Computed values

We ran r2SCAN+rVV10 on the surface formed by adsorbing HBr on bare GaN(10-10) at an areal density of 3.0 nm⁻² (A = 0.99 nm² per surface cell) (remark: from a provisional projection) and found that its mean ICOHP of the intact N–Ga back bonds before modification, for surface N bonded to 1 H of the added atoms is -7.05 eV and its average N-Ga back-bond ICOHP after surface modification (unbroken bonds, surface N with 1 added H) is -5.60 eV.